crystal & system & method & remark & E_seg,min (from a bulk Ru substitutional site, negative if bound) [eV] \\
\hline
Nb at the [1-210](10-12) STGB in hcp Ru (tilt axis [1-210], boundary plane (10-12)) & one solute atom per 0.69 nm² & r2SCAN & this method missed its lab check & -0.59 \\